Simulation summary

HSE06 + spin-orbit coupling gives n-type conduction in BaCaTaN₃ (space group Cmcm) a highest power factor over relaxation time (300 K) of 6.8 ×10¹⁰ W/(m K² s), a highest power factor over relaxation time (600 K) of 19 ×10¹⁰ W/(m K² s) and a highest power factor over relaxation time (900 K) of 42 ×10¹⁰ W/(m K² s).